DFT results

[detailed balance with unit sticking on r2SCAN+rVV10//rev-vdW-DF2] CHCCCH adsorbed on Mo(110) (remark: the same calculation in rev-vdW-DF2 missed its lab check on binding energies): common logarithm of the desorption rate coefficient k_des in s⁻¹ at 200 °C = -49.0, common logarithm of the desorption rate coefficient k_des in s⁻¹ at 300 °C = -37.2, common logarithm of the desorption rate coefficient k_des in s⁻¹ at 400 °C = -29.0
[detailed balance with unit sticking on optB88-vdW//rev-vdW-DF2] adsorbed AlHCl₂ on W(110) (remark: the same calculation in rev-vdW-DF2 missed its lab check on binding energies): common logarithm of the desorption rate coefficient k_des in s⁻¹ at 200 °C = -12.9, common logarithm of the desorption rate coefficient k_des in s⁻¹ at 300 °C = -7.8, common logarithm of the desorption rate coefficient k_des in s⁻¹ at 400 °C = -4.2
[detailed balance with unit sticking on optB88-vdW//rev-vdW-DF2] NO adsorbed on Ru/Si-terminated CsCl-type RuSi(110) (remark: the same calculation in rev-vdW-DF2 missed its lab check on binding energies): common logarithm of the desorption rate coefficient k_des in s⁻¹ at 200 °C = -4.0, common logarithm of the desorption rate coefficient k_des in s⁻¹ at 300 °C = -0.5, common logarithm of the desorption rate coefficient k_des in s⁻¹ at 400 °C = 1.9
[detailed balance with unit sticking on optB88-vdW//rev-vdW-DF2] Al(CH3CH(CH2)CH3)F2 adsorbed on Al-terminated Al3Ta(110) (remark: the same calculation in rev-vdW-DF2 missed its lab check on binding energies): common logarithm of the desorption rate coefficient k_des in s⁻¹ at 200 °C = -5.7, common logarithm of the desorption rate coefficient k_des in s⁻¹ at 300 °C = -1.5, common logarithm of the desorption rate coefficient k_des in s⁻¹ at 400 °C = 1.4